Computed values

ferroelectric o-phase (Pca21) Hf0.5Zr0.5O2 (001) layer between two grounded W (110) contacts, 8 cation planes thick, ordered alloy, bcc W strained to fit the film, single domain, polarization counted from cubic fluorite, with Sn in place of all the outermost cations at its top interface, polarized toward the top interface, at the interface that the polarization points away from
functional: r²SCAN+rVV10
remark: not checked against measurements; an interface reacted
interface distance d from the film's terminal cations to the electrode's first atomic layer: 2.82 Å
vertical buckling in the electrode's terminating layer at the interface: 0.23 Å
Q_Bader/A of the electrode's nearer half: 3.40 e/nm²
mean Bader charge on the outermost oxygen atoms of the film: -1.25 e
largest outward offset of the film's O from its terminal cation layer: 1.49 Å

the second intermediate in the aqueous cleavage of the Zr-O bond of Zr(OH)3-OZr(OH)3 (a cluster model of ZrO2) by HF2⁻, 1 further explicit water, etchant at 1 mol/L, a path on which the metal first binds the new group; at this point: with the bond whole and a new group other than water on the metal
functional: ωB97M-V/SMD//B3LYP-D4
Wiberg bond order (WBO) of the zirconium–oxygen bond to the leaving group: 0.76
net atomic charge of the zirconium centre from intrinsic atomic orbitals: 1.74 e
partial charge on the leaving oxygen from intrinsic atomic orbital analysis: -0.87 e

H-passivated Ge(001)-(2×1), reaction SiCl4(g) + H* → SiCl3* + HCl(g) (exchange with a surface group; the two bonds swap partners) at a surface Sn atom next to Ge, surface supercell of 2.56 nm²
functional: ωB97M-V//r²SCAN+rVV10
remark: not checked against measurements
overall reaction energy, from separated reactants to separated products: 0.23 eV

P on Si's site with added H near the interface of HfO2/SiO2 on Si(001), 3.1 Å beneath the top (001) surface of Si in contact with SiO2, interface 1
functional: hybrid DFT (HSE06)
remark: one site in one model; the passivant doesn't stay bonded at the defect
net spin moment of the cell at charge 0: 0.00 μ_B

monoclinic O2Zr (P2_1/c, no. 14), carbon–yttrium complex (C_{O}–Y_{Zr}), charge +2, spin 1/2, on the O site with 3 Zr at a mean 2.09 Å, about C1 symmetry, nucleus: Zr with 6 O at 2.04 to 2.32 Å and 1 C at 2.54 Å, 2.54 Å from the atom with the most spin
functional: r²SCAN on HSE06 geometries
remark: the isotropic part is numerically unsure by about 3 MHz; the isotropic part lacks core polarization; in a test radical the isotropic part was over 25% off the all-electron value
isotropic hyperfine parameter a for zirconium-91: -36.0 MHz

NNb (P-6m2, no. 187), migration of the iron interstitial
functional: DFT (r2SCAN)
remark: not checked against measurements
activation energy for migration in three dimensions: 3.19 eV
solution energy at the highest saddle point, relative to bulk Fe: 9.94 eV

O vacancy with added 2 F near the interface of SiO2 on relaxed Si0.5Ge0.5(001), 0.0 angstroms inside the SiO2 (amorphous) from interface 1
functional: HISS
remark: one site in one model; not checked against measurements
E_bind(2 F) referenced to free atoms, positive for binding, q = 0 for both initial and final states: 9.85 eV
energy to remove 2 F atoms to the free-atom limit, Fermi level at the top of the Si0.5Ge0.5 valence band: 9.85 eV
binding energy vs. 2 free F atoms (bound if > 0), Fermi energy at the centre of the Si0.5Ge0.5 gap: 9.85 eV
binding energy relative to 2 free F atoms (positive if bound), Fermi level at the CBM of Si0.5Ge0.5: 9.85 eV

Ag_i in amorphous HfO2, charge state q = 0, arithmetic mean over cells
functional: DFT (r2SCAN)
remark: a learned potential made the glass
Bader atomic charge of Ag at the migration starting point: 0.17 e
total spin magnetic moment at the initial NEB endpoint: 1 μ_B
Ag nearest-neighbor distance before migration: 2.31 Å
elastic strain energy of the glass network at the start of migration: 0.72 eV

SiH4* + I* → SiH3* + HI* on Si-terminated tetragonal MoSi2(112) at a precoverage of 5.6 I/nm², A = 1.24 nm²
functional: optB88-vdW//rev-vdW-DF2
remark: the same calculation in rev-vdW-DF2 missed its lab check on clean surfaces' barriers; the surface itself rearranges; the search may have missed a lower arrangement of the layer
reverse reaction barrier with respect to separately adsorbed products: 0.95 eV
ΔΔE_TS (covered − clean, each vs. gas phase): 1.33 eV

gas-phase dissociative electron attachment e⁻ + NbCl5(NMe3) → NbCl4(NMe3)⁻ + Cl
functional: r²SCAN-D4//ωB97X-D3(BJ)
remark: not checked against measurements
E_th (thermochemical, 0 K): 0.87 eV

non-crystalline Ga-Zn oxide of metal composition Ga:Zn = 5:1, Ga atom (neighbours O at 1.86, 1.89 and 1.95 Å; nearest metal Ga at 3.07 Å; 1.87 Å from the defect) with the most spin in its sphere at an O vacancy (charge +1; the missing O was bonded to 3 Ga; nearest metals Ga at 1.9 Å, Ga at 2.1 Å, Ga at 2.9 Å, Ga at 3.0 Å and Zn at 3.5 Å)
functional: LAK on r²SCAN geometries
remark: a learned potential made the glass; this form is never the stable one in HSE06
site-projected s spin magnetisation (PAW sphere): 0.136 electrons
p component of the local spin magnetization in the PAW sphere: 0.107 electrons
d-orbital spin population in the atom's PAW sphere: 0.003 electrons

O vacancy with added Se near the amorphous SiO2/amorphous InGaZnO4 interface, 1.3 angstroms inside the InGaZnO4 (amorphous) from interface 1
functional: HISS
remark: one site in one model; a lower structure may be missing; the passivant doesn't stay bonded at the defect; includes a wider rearrangement of the stack; an unsure charge correction; not checked against measurements
passivation reaction energy (negative if exothermic) exchanging atoms with trigonal Se (Fermi level at mid-gap of amorphous InGaZnO4): -0.54 eV
ΔE for passivation by H2Se with H2 released, negative if exothermic, E_F at mid-gap of a-InGaZnO4: -0.52 eV

RuCl(CO)3(ads) → RuCl(CO)2(ads) + CO(ads) on mixed-terminated (Al/Ru) RuAl(110)
functional: RPBE//rev-vdW-DF2
remark: this method puts whole depositions too far uphill
surface reaction energy ΔE, each adsorbate in its own cell: -0.49 eV

hexagonal GaN, arsenic–fluorine complex (As_{N}–F_{N}), charge +1, spin 1/2, about C1 symmetry, nucleus: F with 3 Ga at 1.99 to 2.29 Å, part of the defect, 2.54 Å from the atom with the most spin
functional: PBEsol on HSE06 geometries
remark: this charge is never the stable one
site spin magnetisation (Voronoi-cell integration): 0.097 electrons

Ge-Se bond breaking by H3PO4(aq) in GeSe modeled as a GeH2(OH)-SeGeH3 cluster, 3 more waters included explicitly, 1 mol dm⁻³ etchant, proceeds directly with no adduct
functional: LC-ωPBE-D3(BJ)/SMD//B3LYP-D4
remark: this method missed its lab check
G(reactant complex) − G(separated reactants) at 25 °C: 14.6 kJ mol⁻¹
relative Gibbs energy of the post-reaction complex (25 °C, separated reactants as zero): 37.9 kJ mol⁻¹

ferroelectric orthorhombic HfO2, zirconium substituting for hafnium (Zr_{Hf}), charge -1, spin 1/2, about C1 symmetry, nucleus: Zr with 7 O at 2.10 to 2.29 Å, part of the defect and with the most spin
functional: r²SCAN on HSE06 geometries
remark: hardly checked against measurements for such a metal; much of the isotropic part may be the PAW potential's error; the isotropic part is numerically unsure by about 3 MHz; the electron may be partly the host's own; the orbital term is left out, and may be large; the isotropic part lacks core polarization; in a test radical the isotropic part was over 25% off the all-electron value
isotropic hyperfine parameter a for zirconium-91: 63.2 MHz

tetragonal polymorph of ZrO2 (P42/nmc) with 6.25% of its cation sites taken by Y and 6.25% by V, zero pressure, one Zr28Y2V2O64 SQS
functional: DFT (LDA)
remark: the same calculation in r2SCAN+rVV10 missed its lab check
relative energy with respect to the ferroelectric Pca2_1 phase: -46.6 meV per formula unit

a-In–Ga–Zn–O with cation ratio In:Ga:Zn = 5:1:6, In atom (bonded to 6 O; 3.38 Å from the defect) at an O vacancy holding one H (charge +1; as H on metal; the missing O was bonded to 2 In and 2 Zn; nearest metals In at 1.8 Å, In at 2.1 Å, Zn at 2.4 Å, Zn at 2.7 Å and Zn at 2.9 Å)
functional: LAK on r²SCAN geometries
remark: such values missed their lab check, which had only other elements; a learned potential made the glass; includes a lasting rearrangement of the glass; the sign means little, as η is near 1
C_Q (e²qQ/h) of ¹¹⁵In: -109 MHz

bilayer of GaSe-type Ga2SSe (Se-Ga-Ga-S from the bottom) on PtSe2 sliding from AbC AbbA to AbC BccB stacking, atomic planes listed from the bottom, A/B/C for anions, layers strained to share one in-plane unit cell
functional: rev-vdW-DF2
remark: not checked against measurements; sensitive to the choice of valence shells
interlayer binding energy (in AbC AbbA stacking): 17.50 meV/Å²
interlayer sliding barrier for sliding away from AbC AbbA stacking: 17.60 meV per unit cell
ΔE_slide/A out of AbC AbbA stacking: 1.483 meV Å⁻²
E_barrier for interlayer sliding out of AbC BccB stacking: 14.75 meV per unit cell
peak interlayer shear stress (out of AbC AbbA stacking): 365 MPa

dried amorphous SiO2 substrate with exposed, strained silicon sites and 1.4 × 10¹⁴ free OH groups per cm², Hf atom (bonded to 10 C and 2 Cl, and to O of the surface) of intact adsorbed HfCp2Cl2, adsorbed at a surface density of 0.69 × 10¹⁴ per cm²
functional: r²SCAN+rVV10
remark: one small patch, and a learned potential made the glass; the surface is metastable, as it has a lower form
length of the shortest hafnium–carbon bond: 2.47 Å
Hf-C bond length (max): 2.54 Å
length of the shortest hafnium–chlorine bond: 2.65 Å
Hf-Cl bond length (max): 2.69 Å
bond length between adsorbate Hf and surface O: 2.14 Å
height above the topmost non-hydrogen atom of the adsorbate-free surface: 1.7 Å

non-crystalline Ga-Zn oxide of metal composition Ga:Zn = 1:2, Ga atom (neighbours O at 1.80, 1.83, 1.88 and 1.93 Å; nearest metal Zn at 2.85 Å; 6.35 Å from the defect) at an O vacancy holding one H (charge 0; as H on metal; the missing O was bonded to 1 Ga and 3 Zn; nearest metals Ga at 1.7 Å, Zn at 2.0 Å, Zn at 2.8 Å, Zn at 3.1 Å and Ga at 3.5 Å)
functional: DFT (r2SCAN)
remark: not checked against measurements; a learned potential made the glass; the structure isn't a minimum in HSE06; it may ionize in a larger cell; this method's Ga and In couplings were 30 to 70% too small in two measured radicals; the isotropic part lacks core polarization; this form is never the stable one in HSE06
⁶⁹Ga isotropic hyperfine coupling constant: 71.0 MHz
smallest-magnitude ⁶⁹Ga A-tensor principal value: 69.7 MHz
gallium-69 principal hyperfine parameter A of intermediate magnitude: 71.1 MHz
largest-magnitude principal component of the gallium-69 hyperfine interaction: 72.3 MHz

amorphous In2O3 (a-In2O3), O atom (neighbours In at 2.00 Å (which has 5 O), In at 2.08 Å (6 O), In at 2.11 Å (5 O)), defect-free quenched configuration #7
functional: LAK ΔSCF on r²SCAN geometries
remark: not checked against measurements; a learned potential made the glass
O 1s core-level binding energy shift relative to the O average in the defect-free film: -0.55 eV

non-crystalline HfAl2O5, one N2 molecule, at one cell's bottleneck, in a ring of 3 Al, 1 Hf and 4 O atoms, centred 1.99 Å from the nearest atom of the undisturbed glass, closest contact N to O 2.11 Å
functional: r²SCAN on r²SCAN+rVV10 geometries
remark: not checked against measurements; a learned potential made the glass; bonds of the glass change; for the intact gas, which may also react with the glass; the gas is partly an ion, which semilocal DFT favours; a lower path may be missing
E_TS − E_gas for permeation (TS: highest point of the easiest path through the glass, gas: free-gas reference state): 4.97 eV
percolation barrier for diffusion through the glass, measured from the deepest site: 3.87 eV

Al vacancy near the interface of SiO2 on the polar faces of Al0.25Ga0.75N, 3.1 Å into the Al0.25Ga0.75N from interface 1, the metal face, (0001), of Al0.25Ga0.75N against SiO2, site bonded to 4 N
functional: TASK
remark: one site in one model; a metastable level in HSE06; the defect moves or rebonds away from this site; not converged with the cell's size; the same calculation in HSE06 missed its lab check
E(+3/+2) − E_V, with E_V of Al0.25Ga0.75N: 0.81 eV